Calculated properties

Compound & Space group & Case & Method & Calculated Eg [eV] & experiment \\
\hline
monoclinic BaGeAs2O8 & C2/m, No. 12 & - & HSE06 & 5.13 & - \\
trigonal InGaPAs & P3m1, No. 156 & - & HSE06 & 1.10 & - \\
orthorhombic K3AuO2 & Ibam, No. 72 & on the lattice of K3AgO2 & revM11 & 8.05 & - \\
tetragonal cadmium diarsenide & I4122, No. 98 & -4.5% biaxial strain in the (110) plane & HSE06 & 1.02 & unstrained CdAs2 (tetragonal, I4122): band gap 1.0 eV \\